Simulation summary

compound  symmetry  system  method  remark  result  experiment
GaCrO3  No. 12  -  r2SCAN+U  -  D_calc 5.33 g/cm³  -
ZnNi(CN)2  No. 115  -  r²SCAN  the magnetic order is undecided  total magnetic moment per atom 0.00 μ_B/atom  -
Sr2Cu3O5  No. 65  double counting: following, kelvin: 600  PBEsol+DMFT at 600 K, paramagnetic  -  maximum single-axis long-lived local moment of the paramagnetic phase from DMFT 0.4 μ_B; largest equal-time local moment along one axis in DMFT 0.91 μ_B  -
TlPrI6  P2/m  -  r2SCAN+rVV10  4f moments left out  total magnetic moment per atom 0.00 μ_B/atom  -
vacancy-ordered double perovskite rubidium hexabromopalladate  -  -  optB86b-vdW  -  E_f -1.03 eV per atom  -
Mo18O49  P2/m  -  r2SCAN+U  -  cell volume per atom 13.2 Å^3/atom  -
TmMg4Ir4  No. 87  -  r²SCAN  4f moments left out  total magnetic moment per atom 0.00 μ_B/atom  -
CaCo2Si2  No. 139  -  GGA-PBE  -  E_f -0.62 eV per atom  -
Si6P3H11  No. 1  -  r²SCAN  -  E_f -0.03 eV per atom  -
DyAu2In  Fm-3m  -  GGA-PBE  -  E_f -0.72 eV per atom  -
InSnCl3  No. 33  -  HSEsol  -  total magnetic moment per atom 0.00 μ_B/atom  -
zinc-blende boron phosphide  No. 216  -  r2SCAN+rVV10  -  D_calc 2.98 g/cm³; energy relative to competing phases -305 meV per atom; cohesive energy (E_coh) 5.42 eV per atom  density 2.9 g/cm³ (sphalerite, low-temperature form), cohesive energy 984 kJ/mol (heats of formation)